{"formula": "monoclinic Be2Zn2Te3S", "sg": "Cm, No. 8", "xc": "DFT-PBEsol", "longitudinal wave speed cL in a polycrystal [km/s]": 4.410, "transverse acoustic velocity vT in polycrystalline form [km/s]": 2.443, "Debye temperature from elastic constants [K]": 285.6}
{"formula": "orthorhombic ferric antimonate (FeSbO4)", "sg": "Cmmm, No. 65", "xc": "DFT-PBEsol", "remark": "doubtful: it relaxed to a cell whose proportions differ from the given one's by over 8%", "longitudinal wave speed cL in a polycrystal [km/s]": 6.962, "transverse acoustic velocity vT in polycrystalline form [km/s]": 3.762, "Debye temperature from elastic constants [K]": 559.6}
{"formula": "triclinic Zn3AsPO8", "sg": "P1, No. 1", "xc": "PBEsol+U", "longitudinal wave speed cL in a polycrystal [km/s]": 5.354, "transverse acoustic velocity vT in polycrystalline form [km/s]": 2.837, "Debye temperature from elastic constants [K]": 416.2}
{"formula": "cubic V-Ir-Au compound V6IrAu", "sg": "Pm-3, No. 200", "xc": "PET-OMat-S (machine-learned potential)", "longitudinal wave speed cL in a polycrystal [km/s]": 5.637, "transverse acoustic velocity vT in polycrystalline form [km/s]": 2.983, "Debye temperature from elastic constants [K]": 411.5}
{"formula": "rock-salt YTe", "sg": "Fm-3m", "xc": "PET-MAD-S 1.6 (machine-learned potential)", "longitudinal wave speed cL in a polycrystal [km/s]": 3.682, "transverse acoustic velocity vT in polycrystalline form [km/s]": 1.652, "Debye temperature from elastic constants [K]": 180.3}
{"formula": "tetragonal Sr4Ca4SiGe3", "sg": "I4mm, No. 107", "xc": "optPBE-vdW", "longitudinal wave speed cL in a polycrystal [km/s]": 4.207, "transverse acoustic velocity vT in polycrystalline form [km/s]": 2.436, "Debye temperature from elastic constants [K]": 254.5}
{"formula": "cubic monocalcium silicate perovskite", "xc": "DFT (LDA)", "longitudinal wave speed cL in a polycrystal [km/s]": 10.53, "transverse acoustic velocity vT in polycrystalline form [km/s]": 6.332, "Debye temperature from elastic constants [K]": 1008, "observed": "CaSiO3 (wollastonite, P-1): longitudinal speed of sound = 7.48 km/s, transverse speed of sound = 4.26 km/s, Debye temperature = 594 K (from elastic constants)"}
{"formula": "Al5PAsSb3", "sg": "Imm2", "xc": "DFT-PBEsol", "longitudinal wave speed cL in a polycrystal [km/s]": 5.224, "transverse acoustic velocity vT in polycrystalline form [km/s]": 2.905, "Debye temperature from elastic constants [K]": 325.5}
{"formula": "L12 HfIr3", "xc": "SevenNet-0 (machine-learned potential)", "longitudinal wave speed cL in a polycrystal [km/s]": 4.228, "transverse acoustic velocity vT in polycrystalline form [km/s]": 1.746, "Debye temperature from elastic constants [K]": 235.3}
{"formula": "orthorhombic HfBi2Sb (hafnium bismuth antimonide)", "sg": "Cmc21, No. 36", "xc": "DFT-PBEsol", "longitudinal wave speed cL in a polycrystal [km/s]": 3.297, "transverse acoustic velocity vT in polycrystalline form [km/s]": 1.816, "Debye temperature from elastic constants [K]": 203.6}
{"formula": "monoclinic InAl2P2As", "sg": "Cm, No. 8", "xc": "DFT-PBEsol", "longitudinal wave speed cL in a polycrystal [km/s]": 5.843, "transverse acoustic velocity vT in polycrystalline form [km/s]": 3.230, "Debye temperature from elastic constants [K]": 378.2}
{"formula": "cubic Li8TeS3", "sg": "Pm-3m, No. 221", "xc": "DFT-PBEsol", "longitudinal wave speed cL in a polycrystal [km/s]": 5.694, "transverse acoustic velocity vT in polycrystalline form [km/s]": 3.502, "Debye temperature from elastic constants [K]": 449.2}
{"formula": "La2Pt2NiPd7", "sg": "C2/m", "xc": "DFT-PBEsol", "longitudinal wave speed cL in a polycrystal [km/s]": 4.564, "transverse acoustic velocity vT in polycrystalline form [km/s]": 2.287, "Debye temperature from elastic constants [K]": 293.8}
{"formula": "rock-salt stannous selenide", "xc": "PET-MAD-S 1.6 (machine-learned potential)", "longitudinal wave speed cL in a polycrystal [km/s]": 3.769, "transverse acoustic velocity vT in polycrystalline form [km/s]": 2.083, "Debye temperature from elastic constants [K]": 229.2, "observed": "SnSe (Pnma): transverse speed of sound = 1250 m/s, or 1.25 km/s (ultrasonic pulse echo); SnSe (phase not stated): Debye temperature = 210 K (80 K); SnSe (α, Pnma): longitudinal speed of sound = 2717 m/s"}
{"formula": "cubic BeCd3Se4 (beryllium cadmium selenide)", "sg": "P-43m, No. 215", "xc": "DFT-HSE06", "longitudinal wave speed cL in a polycrystal [km/s]": 3.969, "transverse acoustic velocity vT in polycrystalline form [km/s]": 2.010, "Debye temperature from elastic constants [K]": 228.0}
{"formula": "TiCoRhAl", "sg": "I-4m2", "xc": "DFT-PBEsol", "longitudinal wave speed cL in a polycrystal [km/s]": 6.217, "transverse acoustic velocity vT in polycrystalline form [km/s]": 3.074, "Debye temperature from elastic constants [K]": 437.0}
{"formula": "Y2Ni2Al3Ga", "sg": "Cm", "xc": "DFT-HSE06", "longitudinal wave speed cL in a polycrystal [km/s]": 5.806, "transverse acoustic velocity vT in polycrystalline form [km/s]": 3.400, "Debye temperature from elastic constants [K]": 431.7}
{"formula": "BaSr3In4P4", "sg": "I4mm", "xc": "DFT-PBEsol", "longitudinal wave speed cL in a polycrystal [km/s]": 3.831, "transverse acoustic velocity vT in polycrystalline form [km/s]": 2.225, "Debye temperature from elastic constants [K]": 239.9}
{"formula": "cubic TaNb3B4 (tantalum niobium boride)", "sg": "Pm-3m, No. 221", "xc": "DFT-HSE06", "longitudinal wave speed cL in a polycrystal [km/s]": 7.389, "transverse acoustic velocity vT in polycrystalline form [km/s]": 4.330, "Debye temperature from elastic constants [K]": 623.5}
{"formula": "cubic Zr-Nb-Mn compound ZrNbMn2", "sg": "Fm-3m, No. 225", "xc": "SevenNet-l3i5 (machine-learned potential)", "longitudinal wave speed cL in a polycrystal [km/s]": 4.794, "transverse acoustic velocity vT in polycrystalline form [km/s]": 1.794, "Debye temperature from elastic constants [K]": 242.0}
{"formula": "cubic MgPtAs (magnesium platinum arsenide)", "sg": "F-43m, No. 216", "xc": "PET-OMat-S (machine-learned potential)", "longitudinal wave speed cL in a polycrystal [km/s]": 3.736, "transverse acoustic velocity vT in polycrystalline form [km/s]": 1.509, "Debye temperature from elastic constants [K]": 190.1}
{"formula": "rhombohedral Ru-Co-Ni compound Ru2CoNi", "sg": "R-3m, No. 166", "xc": "DFT-PBEsol", "longitudinal wave speed cL in a polycrystal [km/s]": 6.649, "transverse acoustic velocity vT in polycrystalline form [km/s]": 3.774, "Debye temperature from elastic constants [K]": 545.9}
{"formula": "orthorhombic Y3ScIn2N6 (yttrium scandium indium nitride)", "sg": "Pmmm, No. 47", "xc": "DFT-PBEsol", "longitudinal wave speed cL in a polycrystal [km/s]": 7.043, "transverse acoustic velocity vT in polycrystalline form [km/s]": 4.122, "Debye temperature from elastic constants [K]": 575.2}
{"formula": "monoclinic Ba-Sr-Ca compound Ba3Sr2Ca", "sg": "Pm, No. 6", "xc": "DFT-PBEsol", "longitudinal wave speed cL in a polycrystal [km/s]": 2.356, "transverse acoustic velocity vT in polycrystalline form [km/s]": 1.327, "Debye temperature from elastic constants [K]": 117.2}